First-principles data

When Ni₂Pd (#62) is calculated with DFT (r2SCAN), the site-resolved magnetic moment (Pd) is 0.24 μB.

When Rb₆I₅Br (#12) is calculated with r2SCAN+rVV10 shifted to the HSE06 gap, the static index of refraction (electronic only) is 1.68, the electronic dielectric constant is 2.84, the refractive index at a wavelength of 589 nm is 1.72, the birefringence Δn at long wavelengths is 0.000, the Δn(589 nm) is 0.000 and the constringence is 28.

We ran DFT (r2SCAN) on FePtCu2 (I4/mmm) and found that its total DOS at the Fermi energy calculated with SOC is 0.36 per eV per atom and its cohesive energy per atom with spin-orbit coupling (SOC) is 4.50 eV per atom.

When AsTe₂ (#62) is calculated with r2SCAN+rVV10, the tellurium 5p occupation number per atom is 4.0 and the EF-referenced center of mass of the occupied Te 5p partial DOS is -3.02 eV.

When Cs₂CaU₂O₇ (#139) is calculated with r2SCAN+U, the cesium 5p occupation number per atom is 5.9, the occupied Cs 5p band center relative to the valence band maximum is -8.43 eV, the uranium 6d occupation number per atom is 1.7, the occupied U 6d band center relative to the valence band maximum is -4.11 eV, the uranium 5f occupation number per atom is 2.6 and the occupied U 5f band center relative to the valence band maximum is -1.62 eV.

When Sc₄Ni₂Sn₅ (#10) is calculated with DFT (r2SCAN), the tin 5p occupation number per atom is 2.8 and the EF-referenced center of mass of the occupied Sn 5p partial DOS is -3.24 eV.

We ran DFT (r2SCAN) on Pr₅Mg₄₁ (#87) and found that its partial DOS of Pr 5d states at EF per eV and Pr atom is 1.03.

When TaV₂Mo₆ (#2) is calculated with DFT (r2SCAN), the width of the hyperbolic frequency range is 0.00 eV and the interband ε2 averaged over 800–2500 nm is 41.

When Ca₂HfVO₆ (#14) is calculated with r2SCAN+U, the V–O nearest-neighbor distance is 1.90 Å, the Hf–O nearest-neighbor distance is 2.05 Å and the Ca–O nearest-neighbor distance is 2.33 Å.

When lithium ytterbium oxide (#141) is calculated with hybrid DFT (HSE06), the calculated energy band gap is 4.80 eV.

We ran DFT (r2SCAN) on Mg₂Zr₄Ti (#65) and found that its average net Bader charge per Mg atom is 0.37 e, its average net Bader charge per Zr atom is -0.19 e and its average net Bader charge per Ti atom is 0.01 e.

We ran DFT (r2SCAN) on Mg₅AgGa₄ (#123) and found that its partial DOS of Ag 4d states at EF per eV and Ag atom is 0.030, its partial DOS of Ga 4s states at EF per eV and Ga atom is 0.11 and its partial DOS of Ga 4p states at EF per eV and Ga atom is 0.44.